Calculated properties

Within time-dependent LDA, MgBeCl$_{4}$ (Cmcm, #63) is found to have a main EELS peak energy (TDDFT) of 21.2 eV.
trechmannite (AgAsS$_{2}$) was studied in r2SCAN+rVV10, where its enthalpy of formation equals -0.18 eV/atom.
Within r2SCAN meta-GGA, MAB phase Mo$_{2}$AlB$_{2}$ is found to have an enthalpy of formation of -0.48 eV/atom.
CsPbSn4 (P6/mmm) was studied in r2SCAN+rVV10, where its crystal density equals 6.67 g/cm3 and its electronic DOS g(E$_{F}$) equals 0.47 per eV per atom.
Within HSE06 hybrid DFT, Sr$_{3}$MgNb$_{2}$O$_{9}$ (strontium magnesium niobate) (P-3m1, #164) is found to have a computed band gap of 4.25 eV.
Within PBEsol, harmonic, BaHoNi2O5 (P4/mmm) is found to have a softest optical mode frequency at q = 0 in GGA-PBEsol (negative if unstable) of 83 cm-1, a highest Γ-point phonon frequency without LO-TO splitting (PBEsol) of 528 cm-1, a min ω$_{ph}$(q) over cell-doubling q (PBEsol, < 0 if imaginary) of 54 cm-1, a GGA-PBEsol frequency of the leading phonon instability (negative, 0 if absent) of 0 cm-1, a maximum lattice vibrational frequency at the PBEsol level of 542 cm-1 and an average phonon frequency (PBEsol) of 292 cm-1.
NaEuSnF$_{6}$ (P3, #143) was studied in r2SCAN+rVV10, where its enthalpy of formation equals -3.28 eV/atom.
Within r2SCAN, of the electrons alone, at long wavelengths, SrBrCl (P4/nmm, #129) is found to have a real part of the refractive index of 1.794 and a birefringence of 0.010.